Simulation summary

Calculations on the reaction SbH3(g) → SbH2* + H* (dissociative adsorption) at two bonded surface atoms (bare Si and bare Si) on otherwise hydrogen-terminated Si(110) surface (1.25 nm² slab cell) with r²SCAN+rVV10 yield a zero-point correction to the activation barrier (from the adsorbed state) of -0.01 eV, a zero-point correction to the transition-state energy (relative to the separated reactants) of 0.03 eV, a zero-point correction to the adsorption energy before reaction of 0.04 eV and a zero-point correction to the reaction energy (from the separated reactants to the product) of 0.09 eV.